First-principles data

compound & space group & case & functional & remark & result \\
\hline
wurtzite GaN & P63mc & Sn on Ga's site next to a vacancy of N, charge +1, spin 1/2, about C1 symmetry, nucleus: Ga with 4 N at 1.93 to 1.95 Å, 6.51 Å from the atom with the most spin & PBEsol on HSE06 geometries & the isotropic part lacks core polarization & Fermi contact term for ⁶⁹Ga 61.7 MHz; Ga-69 dipolar hyperfine constant A$_{dip}$ (A∥ = A$_{iso}$ + 2A_dip) 2.14 MHz \\
aqueous cleavage of the Ti-N bond of Ti(NH2)3-NHTi(NH2)3 (a cluster model of a nitrogen-rich nitride of Ti) by water & - & hydrolysis in pure water, 3 additional explicit water molecules & LC-ωPBE-D3(BJ)/SMD//B3LYP-D4 & this method missed its lab check; includes the metal's uptake of water; the metal may hold too few waters; forms with a further bridge, which can be much lower, were left out & reactant-complex free energy at 25 °C, referenced to the free reactants -421.3 kJ mol⁻¹; Gibbs energy of the activated complex for titanium–nitrogen bond rupture minus that of the isolated reactants at 25 °C -390.2 kJ mol⁻¹ \\
N on O's site with added H near the interface of amorphous Al2O3 on amorphous InGaZnO4 & - & 6.5 Å into the amorphous InGaZnO4 from interface 1 & DFT (r2SCAN) & one site in one model; the passivant doesn't stay bonded at the defect; includes a wider rearrangement of the stack; not checked against measurements & H dissociation energy to interstitial H 4.7 Å into a-InGaZnO$_4$, E$_F$ at the CBM of a-InGaZnO$_4$ -0.05 eV \\
non-crystalline In-Ga oxide of metal composition In:Ga = 1:1 & - & Ga atom (bonded to 5 O; 3.75 Å from the defect) at an O vacancy with one H 3.0 Å away (charge +1; as H on metal; the missing O was bonded to 2 In and 2 Ga; the metals nearest to the vacant site are In at 2.2 Å, Ga at 2.4 Å, Ga at 2.4 Å, In at 2.8 Å and Ga at 3.4 Å) & HSE06 on r2SCAN geometries & such values missed their lab check; a learned potential made the glass & C_Q(⁷¹Ga) 13.3 MHz \\
tetragonal As1 Nb1 & I4$_1$md & self-supporting film (orientation (112), thickness 0.68 nm), thickness: 6 atomic layers, termination: asymmetric (Nb on top), adsorbate: H (ordered, top side only), coverage: 3.2 atoms/nm² & RPBE on rescaled r2SCAN geometries & this method missed its lab check on elements' work functions & (Φ$_{top}$ + Φ$_{bottom}$)/2 4.14 eV \\
gas-phase silylation Cu(iPr-amd) + SiH2Cl2 → Cu(SiHCl2) + HiPr-amd & - & HiPr-amd: N,N'-diisopropylacetamidine, iPr-amd: N,N'-diisopropylacetamidinate & PW6B95-D3(BJ)//ωB97X-D3(BJ) & not checked against measurements & ΔH$_{rxn}$ at 298 K -16.7 kJ mol⁻¹ \\
non-crystalline In-Zn oxide of metal composition In:Zn = 1:3 & - & O vacancy holding two H (charge +2) & DFT (r2SCAN) & not checked against measurements; a learned potential made the glass; without the cell's charged background, about 0.2 eV higher per unit of positive charge; with the core hole its sign may differ & defect-induced change in the average initial-state 1s binding energy of the same non-hydroxyl oxygen atoms within 4 Å of the defect (mean across 7 sites) 0.14 eV; initial-state O 1s BE shift (avg. over non-OH O within 4 Å of the defect vs. same atoms without it, min. of 7 sites) 0.06 eV; initial-state O 1s core-electron binding energy shift (ΔCEBE) from the same atoms in the defect-free host, averaged over non-hydroxyl O within 4 Å of the defect, maximum of 7 sites sampled 0.21 eV \\
cubic Al1 Os1 & Pm-3m & I$_{i}$, ground-state site, kick-out geometry with I on the Al site, I neighbors: 8 Os and 7 Al, matrix Al shifted off-lattice & DFT (r2SCAN) & - & minimum I-Os distance 2.56 Å; minimum I-Al distance 3.05 Å; distance from I to the nearest ideal Al lattice site (vacant) 0.06 Å \\